formula; case; method; remark; result
rock salt PbSe; Ta_Pb; r2SCAN+rVV10; -; QTAIM charge of the Ta atom with the defect in the +3 charge state 1.97 e
a-Ga-Zn-O (cation ratio Ga:Zn = 1:5); O atom (bonded to 3 Zn at 1.91 to 1.95 Å), non-defective cell, melt-quench realization 7; r2SCAN with semicore states; "such values missed their lab check; a learned potential made the glass"; ¹⁷O NMR quadrupolar coupling parameter C_Q 2.53 MHz
reaction ScI3* + Al* → ScI2* + AlI* on Al/Sc-terminated Al3Sc(111) precovered with 16.4 Al per nm²; lateral cell area: 1.16 nm²; rev-vdW-DF2; "this method missed its lab check on clean surfaces' barriers; the surface itself rearranges; the layer rearranges into a lower form than its reference; an adsorbed state may be short-lived; a lower minimum lies just before the saddle"; ΔE‡ from the separately adsorbed reactants 0.39 eV
interstitial O in amorphous In-Ga-Zn oxide (In:Ga:Zn = 5:1:6); at a site where it rests at charge 0 as a peroxide ion, with O bonded to Ga at 1.88 Å, In at 2.37 Å, and O bonded to Zn at 2.01 Å, Zn at 2.12 Å, In at 2.36 Å, Fermi level at the conduction band minimum, against ½O2; HSE06 (relaxed in HSE06); "a learned potential made the glass; not checked against measurements, and a related check on crystals missed; one site in one model; includes a lasting rearrangement of the glass"; formation energy in charge state -1 0.35 eV
Ru(acac)2(CO)2 adsorbed on Ru(0001) precovered with 5.0 O per nm²; 1.59 nm² cell, acac: acetylacetonate; optB88-vdW//rev-vdW-DF2; the same calculation in rev-vdW-DF2 missed its lab check on clean surfaces; "adsorption energy ΔE_ads (exothermic negative) -2.51 eV; adsorption energy relative to that on the clean surface (positive = destabilized) 0.25 eV"
amorphous Si3N4 with 4.3 NH2 and 4.3 NH per nm²; reaction NH2* + H2O2 → OOH* + NH3 (surface group's replacement), lateral cell size 1.16 nm²; transition-state theory on rev-vdW-DF2//r2SCAN+rVV10; "not checked against measurements; its edge-sharing tetrahedra may be unusually reactive; one patch of a glass that a learned potential made"; log10(k/s⁻¹) from the adsorbed state at 400 °C 4.0
a-Ga-Zn-O (cation ratio Ga:Zn = 5:1); Ga atom (bonded to 4 O at 1.81 to 1.90 Å), non-defective cell, melt-quench realization 8; LAK on r2SCAN geometries; "such values missed their lab check; a learned potential made the glass"; C_Q(⁷¹Ga) -17.8 MHz
ZrO2 (polar orthorhombic, No. 29) doped with Zn and W on 6.25% and 6.25% of the cation sites respectively; cell and ions relaxed to zero stress, single Zr28Zn2W2O64 SQS cell; HSE06 on r2SCAN+rVV10 geometries; not checked against measurements; calculated electronic band gap (counting any defect levels) 4.01 eV
α-cristobalite SiO2(101) with a single-silanol density of 4.9 nm⁻²; band of the antisymmetric Si-O stretch of O bonded to two Si (one mode per cell) at the reacting site before the step O-SiMe3* + WF6 → O-WF5* + SiMe3F (earlier: SiMe3(NMe2) binds at O-H and loses NMe2 as HNMe2), A_cell = 1.6 nm²; PBEsol; such values missed their lab check in r2SCAN+rVV10; band position (harmonic approximation) 1056 cm⁻¹
elementary step cyclo[CCHCH2CH2CHCHCH2CH]* + O* -> cyclo[CCH2CH2CHCCHCH2CH]* + OH* on the Pt(111) surface; -; harmonic transition-state theory on rev-vdW-DF2; this method missed its lab check on barriers; "200 °C forward rate constant per site at unit coverages, log10(k/s⁻¹) 0.9; 300 °C forward rate constant per site at unit coverages, log10(k/s⁻¹) 3.0; 400 °C forward rate constant per site at unit coverages, log10(k/s⁻¹) 4.5; 300 °C reverse rate constant per site at unit coverages, log10(k/s⁻¹) 0.4"
θ-TaN; vacancy-assisted diffusion of substitutional chromium on tantalum sites, path: the lowest for long-range travel within one plane; RPBE; not checked against measurements; "lowest eigenvalue of the saddle-point elastic dipole tensor relative to the orientation-averaged ground state (positive for lattice expansion) -1.2 eV; middle principal value of the elastic dipole difference between the transition state and the orientational average of the ground state, positive for expansion 5.5 eV; ΔP_max, largest principal elastic dipole of the transition state after subtracting the orientation-averaged ground-state dipole (positive for dilatation of the crystal) 16.0 eV"
pristine Cu(100); ordered monolayer of the phosphonic acid C11H23O3P (R-PO(OH)2 → RPO3H* + ½ H2, R = undec-10-enyl); BEEF-vdW on rev-vdW-DF2 geometries; "not checked against measurements; a small difference, which magnifies errors; at one density or more, a proton has passed between the heads, so the equation gives their average form"; ΔE per added molecule (4.51 → 5.26 molecules/nm², ΔE < 0 favorable) -0.6 eV